With B2GP-PLYP-D3(BJ)//ωB97X-D3(BJ), we obtain for gaseous TiCl4(NH3) (name: amminetetrachlorotitanium) (remark: not checked against measurements) an IE_v of 10.80 eV, an adiabatic ionization energy of 9.83 eV, a vertical electron affinity of 1.89 eV, an EA_ad of 2.43 eV and an anion vertical detachment energy of 2.80 eV.

With r²SCAN+rVV10//rev-vdW-DF2, we obtain for CCHCHCHC* dissociation to CHCHCHC* + C* on C49-TiSi2(021) (Si termination, a < c < b setting) (remark: not checked against measurements) a reaction energy E_rxn, non-interacting separate adsorbates of -0.24 eV.

Calculations on the reaction CH3N* → CH3* + N* on Al/Ir-terminated IrAl(110) with harmonic transition-state theory on rev-vdW-DF2 (remark: this method missed its lab check on barriers) yield a decadic logarithm of the forward rate coefficient in s⁻¹ at 200 °C of -6.5, a decadic logarithm of the forward rate coefficient in s⁻¹ at 300 °C of -3.0, a decadic logarithm of the forward rate coefficient in s⁻¹ at 400 °C of -0.6 and a log10 of the reverse rate constant in s⁻¹ at 300 °C, per site at unit coverages of 0.5.

Calculations on an Ir substitutional on Hf in monoclinic HfO2 (total magnetic moment 0 μB for q = +1 and 1 μB for q = 0) with HSE06 (remark: the spin is unsure; a lower electronic state was found; from an extrapolated curve; such barriers missed their lab check, and real ones can be far lower) yield a classical electron trapping barrier from configuration-coordinate potential energy curves, defect charge +1 before capture of 2.27 eV.

Calculations on the gas-phase reaction NbF4 → NbF3 + F with ωB97M-V//PBE0-D3(BJ) (remark: not checked against measurements; a ground state's spin is unsure) yield a reaction enthalpy for bond cleavage at 298 K of 553.3 kJ mol⁻¹, a G(products) − G(reactants) at 298 K and 1 bar of 509 kJ mol⁻¹, a G(products) − G(reactants) at 500 K and 1 bar of 480 kJ mol⁻¹ and a G(products) − G(reactants) at 700 K and 1 bar of 452 kJ mol⁻¹.

Calculations on tmm adsorbed on Ru(10-11) (tmm: trimethylenemethane) with rev-vdW-DF2 (remark: this method missed its lab check) yield an E_f (vs. CH4(g), H2(g)) of 2.02 eV.

With r²SCAN on r²SCAN+rVV10 geometries, we obtain for the reaction Si-CH3 + HCl → Si-Cl + CH4 of one molecule with one Si-CH3 bond in organosilica glass (SiCOH) with equimolar CH3 and Si (model composition Si22C22O33H66) (for one representative 1.84 Å Si–C bond, attacked Si coordinated by 3 O and 1 C, leaving C by 3 H and 1 Si, at 110°, 111° and 112° to the breaking bond) (remark: the same calculation in r2SCAN+rVV10 missed its lab check on reaction energies; the glass is a bond-switching model) an E(reacted glass) + E(gas-phase by-product) − E(pristine glass) − E(gas-phase reactant) of -1.14 eV.

With scalar-relativistic ωB97M-V, we obtain for an isolated Ne⁰–Mg⁰ atom pair (head-on impact, CM-frame energies, lowest electronic state obtained) (remark: not checked against measurements) a minimum internuclear distance at a collision energy of 1 eV of 1.901 Å, a minimum internuclear distance at a collision energy of 3 eV of 1.535 Å, a minimum internuclear distance at a collision energy of 10 eV of 1.246 Å, a minimum internuclear distance at a collision energy of 30 eV of 1.019 Å, a minimum internuclear distance at a collision energy of 100 eV of 0.778 Å and a minimum internuclear distance at a collision energy of 300 eV of 0.515 Å.

Calculations on Al on Ga's site next to a vacancy of Zn in InGaZnO4 (space group P2/m) (Ga and Zn ordered in rows, charge -1, spin 1/2, about C1 symmetry, nucleus: O with 3 In at 2.09 to 2.10 Å, 3.07 Å from the atom with the most spin) with PBEsol on HSE06 geometries (remark: this charge is never the stable one) yield an isotropic part of the ¹⁷O hyperfine tensor of -12.5 MHz, a ¹⁷O dipolar hyperfine coupling T (A∥ = a_iso + 2T) of -18.7 MHz, an e²qQ/h for ¹⁷O of 1.79 MHz and a ∫(ρ↑ − ρ↓) dV over the atom's Voronoi cell of 0.124 electrons.

Calculations on the rutile phase of TiO2 ((100) film at -0.5% biaxial strain, space group Pnnm, the ideal rutile cell's axes) with PBEsol on r²SCAN+rVV10 geometries (remark: this method missed its lab check) yield an electronic dielectric constant along a of 7.40, an optical dielectric constant along the b axis of 7.32 and a high-frequency dielectric constant along c of 8.84.

With RPBE, we obtain for AlN (space group P63mc) (wurtzite structure, in compression along [0001], other stresses relaxed) (remark: not checked against measurements) an ideal compressive strength (first maximum of the true stress) of 17.4 GPa and a compressive ε_eng at σ_peak of 8.8 %.

With CCSD(T)//ωB97X-D3(BJ), we obtain for the gas-phase dissociative ionization e⁻ + InHMe → InMe + H⁺ + 2 e⁻ (remark: not checked against measurements) a 0 K thermochemical limit for the reaction of 14.92 eV.

Calculations on polar orthorhombic (Pca21) ZrO2 with Al on 6.25% of the cation sites and F on 3.12% of the anion sites (stress-free, one quasi-random Zr30Al2O62F2 cell) with PBEsol yield an orientationally averaged static dielectric constant, clamped cell of 26.7, an ε_a at fixed strain (static, long axis) of 22.7, a constant-strain static dielectric constant, b-axis component of 28.5 and a clamped static relative permittivity along the polar axis c of 29.0.

Calculations on the reaction [C4H10O3Si]H* + MoO2Cl2 → [C4H10O3Si]MoO2Cl* + HCl at a full inhibitor layer of butyltrihydroxysilane (bound by Si(nBu)(OH)3 + OH* → SiC4H11O3* + H2O; 3.6 per nm²), less one molecule per cell, on amorphous Al2O3 with 7.2 OH per nm² (1.11 nm² cell) with r²SCAN+rVV10 (remark: not checked against measurements; one patch of a glass that a learned potential made; the reference layer relaxed to a lower form; the separated products may be too high; the slab has a lower form) yield an overall reaction energy, separated reactants to separated products of 0.05 eV.

With PW6B95-D3(BJ)//ωB97X-D3(BJ), we obtain for the gas-phase oxidative addition RhCp(CO) + SiH4 → RhH(SiH3)Cp(CO) (remark: the same calculation in ωB97M-V missed its lab check on transition metals' reaction enthalpies) a reaction enthalpy ΔH_r (298 K) of -193.3 kJ mol⁻¹.

Calculations on polar orthorhombic ZrO2 with Sn substituting for 3.12% of the cations (relaxed lattice parameters and positions (zero stress), one Zr31SnO64 SQS, no configurational averaging) with PBEsol (remark: not checked against measurements) yield a computed E_gap (counting any defect levels) of 3.59 eV.